compound, symmetry, case, theory, remark, result
"uncovered (100) face of Si0.5Ge0.5, reconstructed into asymmetric dimers with primitive (2×2) periodicity", -, "surface Si atom (bonded to Si and 2 Ge, and to In of the adsorbate; 0.4 Å below the adsorbate-free surface's top heavy atom) beside reacted InMe3 (split into CH3In (on Ge and Si), CH3 (on Ge) and CH3 (on Si)), surface coverage 0.82 nm⁻²", HSE06 ΔSCF on r²SCAN+rVV10 geometries, "its lab check passed, but had no case like this; one random arrangement of the alloy; other products may be lower", "core-level Si 2p3/2 binding energy (from the vacuum level of the adsorbate-free surface, calibrated to one measured line) 104.13 eV; core-level Si 2p3/2 binding-energy shift (relative to the substrate's own line) -0.10 eV"
molybdenite (molybdenum disulphide), "P63/mmc, hexagonal", "Ti atom occupying a Mo lattice site, spin state with total moment 0 μB for defect charge 0 and 1 μB for defect charge -1", HISS, such values missed their lab check, emission width at 0 K (electron capture at charge 0) 0.04 eV
2H-aluminum nitride, -, "defect pair of a B atom occupying an Al lattice site and a N self-interstitial, Cs-symmetric defect, net charge +1", DFT (r2SCAN), the ground state's spin is unsure, bond length N-N (at the defect) 1.277 Å; mean distance from B to 4 N neighbours (for the defect's B) 1.622 Å; net spin moment 2 μB
amorphous In-Ga-Zn-O (In:Ga:Zn = 4:1:1), -, "O atom (bonded to 2 In and 2 Ga; 3.21 Å from the defect) at an O vacancy holding one H (charge +1; as H on metal; the missing O was bonded to 4 In; nearest metals In at 2.1 Å, In at 2.3 Å, In at 2.5 Å, In at 2.6 Å and Ga at 3.3 Å)", DFT (r2SCAN), such values missed their lab check; a learned potential made the glass, quadrupole coupling C_Q of ¹⁷O 4.59 MHz; field-gradient asymmetry η 0.53
near-interface N dangling bond back-bonded to two Si and one Ga for Si3N4 on polar Al0.25Ga0.75N faces, -, "1.1 Å into the amorphous Si3N4 from interface 1, the metal face, (0001), of Al0.25Ga0.75N against Si3N4, total charge +1, reaction: N-H + H on an anion → bare N + H2", DFT (r2SCAN), "one path at one site in one model; the H2 is bound to the site; more than one step, with one saddle converged; only H's modes are counted, with one too many at the saddle; not checked against measurements", zero-point correction to the forward barrier (with hydrogen) -0.186 eV; zero-point correction to the forward barrier (with deuterium) -0.131 eV; zero-point correction to the reverse barrier (with hydrogen) -0.021 eV; zero-point correction to the reverse barrier (with deuterium) -0.015 eV; zero-point correction to the reaction energy (with hydrogen) -0.165 eV; zero-point correction to the reaction energy (with deuterium) -0.117 eV
non-crystalline In-Ga oxide of metal composition In:Ga = 1:2, -, "O atom (bonded to 3 Ga; to 4 Ga without the defect; 3.40 Å from the defect) at interstitial H (charge -1; as H on metal; nearest metals In at 1.7 Å, In at 2.3 Å, Ga at 3.0 Å, In at 3.1 Å and Ga at 3.1 Å)", DFT (r2SCAN), "not checked against measurements; a learned potential made the glass; usually not the lowest form at this charge; without the cell's charged background, about 0.2 eV higher per unit of positive charge; with the core hole its sign may differ", initial-state O 1s binding-energy shift (relative to its element's mean in the defect-free film) 0.99 eV; initial-state O 1s binding-energy shift (relative to the same atom without the defect) -0.11 eV
trigonal Cu2Al3, "P-3m1, trigonal", "free-standing (10-10) slab, 0.78 nm thick,, 7 atomic layers, Al-terminated on both sides, T = 300 K, transport along [0001]", DFT (r2SCAN), not checked against measurements, ballistic conductance per width (Fermi level shifted by -0.2 eV) 4.95 G₀/nm; ballistic conductance per width (Fermi level shifted by -0.1 eV) 4.98 G₀/nm; ballistic conductance per width (Fermi level shifted by +0.1 eV) 4.97 G₀/nm; ballistic conductance per width (Fermi level shifted by +0.2 eV) 4.74 G₀/nm
A-type lanthana, -, "Sb atom occupying a La lattice site, charge -1, spin 1/2, about Cs symmetry, nucleus: O with 5 La at 2.43 to 2.82 Å, 2.8 Å from the atom with the most spin", DD-PBE0 on HSE06 geometries, "this charge is never the stable one; the sign means little, as η is near 1", quadrupole coupling eQVzz/h of ¹⁷O 0.53 MHz
"Al2O3(0001) (α phase, clean surface)", -, "ordered monolayer of the phosphonic acid C11H26NO3P (R-PO(OH)2 → RPO3H* + H*, R = 11-aminoundecyl, H* on a surface anion), 5.11 molecules/nm², 1 per cell", rev-vdW-DF2, "this kind of calculation missed its lab check; such changes were mostly too negative; protons moved, so the layer isn't quite the equation's product; includes a rearrangement of the surface", "change in work function on coating (the step in the vacuum level, with no band bending) -0.34 eV"
homogeneous gas reaction AlH(CH3)2 + F → Al(CH3)2 + HF (abstraction by F), -, -, ωB97M-V//ωB97X-D3(BJ), -, reaction enthalpy at 298 K -197.1 kJ/mol; Gibbs energy of reaction at 100 °C and 1 bar -200.5 kJ/mol; Gibbs energy of reaction at 200 °C and 1 bar -201.5 kJ/mol; Gibbs energy of reaction at 300 °C and 1 bar -202.3 kJ/mol; Gibbs energy of reaction at 400 °C and 1 bar -203.1 kJ/mol
isolated Mg atom adsorbed on the basal plane of single-layer 1T-HfS2, -, -, transition-state theory on PBEsol with r²SCAN+rVV10's prefactor, the same calculation in r2SCAN+rVV10 missed its lab check on barriers, rate per path of hopping in the easiest direction (25 °C) 5400 s⁻¹; rate per path of hopping in the easiest direction (100 °C) 420000 s⁻¹; rate per path of hopping in the easiest direction (250 °C) 6.1e+07 s⁻¹; rate per path of hopping in the easiest direction (400 °C) 9.7e+08 s⁻¹
pristine m-HfO2(-111) surface, -, "band of the antisymmetric N-C stretch of CH3 bonded to N (mixed with the rock of CH3 bonded to N; one mode per cell) at the reacting site after the step SiMe3(NMe2) → SiMe3* + NMe2*, simulation cell of 1.3 nm²", rev-vdW-DF2, not checked against measurements; the product may have lower forms, "infrared intensity (per cell, field normal to the surface) 1.0 km/mol"
quartz (silicon dioxide), "P3221, trigonal", "defect pair of a N atom occupying an O lattice site and a S atom occupying an O lattice site, charge 0, spin 1/2, about C1 symmetry, nucleus: O with 2 Si at 1.60 to 1.61 Å, 5.37 Å from the atom with the most spin", hybrid DFT (HSE06), -, principal ¹⁷O hyperfine value (smallest in size) -0.92 MHz; principal ¹⁷O hyperfine value (middle in size) -0.98 MHz; principal ¹⁷O hyperfine value (largest in size) -5.27 MHz; core-polarization part of the isotropic ¹⁷O hyperfine coupling 1.09 MHz
OH on Br/Mo(321) at an Br precoverage of 6.3 atoms/nm², -, A = 1.11 nm², RPBE//rev-vdW-DF2, the same calculation in rev-vdW-DF2 missed its lab check on clean surfaces, formation energy (against H2O(g) and H2(g)) -0.82 eV; change in adsorption energy from the clean surface (positive if weaker) 0.63 eV
reaction Co(acac)2* → Co(acac)* + acac* on Si-terminated CoSi2(111) precovered with 16.1 Si per nm², -, "1.49 nm² cell, acac: acetylacetonate", harmonic transition-state theory on optB88-vdW//rev-vdW-DF2, "the same calculation in rev-vdW-DF2 missed its lab check on clean surfaces' barriers; the barrier may be too high, as the path starts above the reactants' lowest state; the program warned about an electronic state; may be too fast, as any rise to the separated fragments isn't counted", log10 of the forward rate constant in s⁻¹ (200 °C) 3.4; log10 of the forward rate constant in s⁻¹ (300 °C) 5.2; log10 of the forward rate constant in s⁻¹ (400 °C) 6.5; log10 of the reaction probability per collision from the gas (300 °C) 0.0
W_Ga-H complex near the a-SiO2/a-InGaZnO4 interface, -, "d_int = 0.3 Å (in a-InGaZnO4, from interface #1)", TASK, one site in one model; the glass itself may hold the carrier; the passivant doesn't stay bonded at the defect; its depth differs with its charge; not checked against measurements, transition level above valence band of amorphous InGaZnO4 (+3/+2) 1.65 eV